[HSE06] Mn2Fe5Co in Imm2 (remark: doubtful: the cells may be in different spin or electronic states, so their differences needn't come from the stated change): density of states within about 0.2 eV of the Fermi level = 0.512 states/eV per atom
[HSE06] NiRu6Al in P4/mmm, on the lattice of NiCu6Al: theoretical band gap = 0.00 eV
[BLYP] ZrCo7 in P-6m2 (remark: doubtful: it includes the strain energy of another functional's geometry): formation energy = 0.04 eV per atom
[MS-B86bl] rhombohedral HfNb3O8 in R-3m, No. 166, (0001) biaxial strain, ε = +1%: density of states within about 0.4 eV of the Fermi level = 0.686 states/eV per atom
[GLLB-SC] Ca4Bi2O in I4/mmm, +3.6% shear strain between [001] and [100]: electron effective mass = 0.26 electron masses
[r2SCAN] tetragonal Ba2HfTaO6 in P4/mmm, No. 123, (110) biaxial strain, ε = +1%: strain normal to the (110) plane = -0.587 %
[rMS-RPBEl] cubic Ta3VMn4Co8 in Pm-3m, No. 221, (111) biaxial strain, ε = +1.5%: theoretical band gap = 0.00 eV
[MACE-MPA-0 (machine-learned potential)] tetragonal AuAlSiSe4 in I-4, No. 82: bulk modulus = 38 GPa
[PBEsol] Ti2AlC MAX phase in P6_3/mmc, No. 194, (10-10) biaxial strain, ε = +4.5%: density of states within about 0.2 eV of the Fermi level = 0.365 states/eV per atom, energy relative to the unstrained cell = 52.70 meV/atom, mean in-plane stress, positive in tension = 12.62 GPa
[HISS] monoclinic Sr6LiMgIn4 in C2/m, No. 12, [100] axis strained by -1.5%, remaining dimensions unchanged: density of states within about 0.4 eV of the Fermi level = 0.587 states/eV per atom
[PBEsol] rhombohedral Sn3CdO4 in R-3m, No. 166: density of states within about 0.4 eV of the Fermi level = 0.166 states/eV per atom
[r2SCAN] Hf3Mo2C2N3 in R3m, at 7.5 GPa: volume = 11.1 Å³ per atom
[r2SCAN] monoclinic Ti2ZrMoC4 in C2/m, No. 12: density = 6.336 g/cm³, mean distance to the nearest neighbour = 2.176 Å, lattice constant a = 10.36 Å, lattice constant b = 3.133 Å, lattice constant c = 5.428 Å, β of the conventional cell = 100.2 °
[MACE-MPA-0 (machine-learned potential)] hexagonal Pd3InSn2 in P6/mmm, No. 191: formation energy = -0.48 eV per atom
[PBEsol] monoclinic MnCoPd2Ni2 in P2/m, No. 10 (remark: without LO-TO splitting): highest zone-center phonon = 281 cm⁻¹
[HSE06+BSE] trigonal La3LuSc2O9 in P3m1, No. 156, (0001) biaxial strain, ε = -1%: refractive index at 589 nm with excitons = 2.186
[rVV10] trigonal Ag8CuSn3 in P3m1, No. 156, external pressure of 0.5 GPa (remark: doubtful): density of states within about 0.4 eV of the Fermi level = 0.370 states/eV per atom
[rev-vdW-DF2] SiCl4 in C2/c: median energy of the optical transitions = 10.10 eV
[PBEsol+SOC] trigonal CrVMoN3 in P3m1, No. 156 (remark: doubtful): density of states within about 0.2 eV of the Fermi level = 0.548 states/eV per atom, largest spin moment on one atom = 1.974 μB, largest orbital moment on one atom, in size = 0.017 μB
[r2SCAN] Mn5B2 in C2/c, +2% uniaxial strain along [010]: theoretical band gap = 0.00 eV
[PBEsol] orthorhombic Ru2CoNiSi4 in Cmmm, No. 65, (010) biaxial strain, ε = +1%: theoretical band gap = 0.00 eV
[r2SCAN] cubic MgMnAu2 in Fm-3m, No. 225: formation energy = -0.48 eV per atom
[MACE-MPA-0 (machine-learned potential)] GaAlSbAs in Pmm2: volume = 26.5 Å³ per atom
[SCAN+rVV10] hexagonal Pb5HgS4Se2 in P-6m2, No. 187: volume = 31.8 Å³ per atom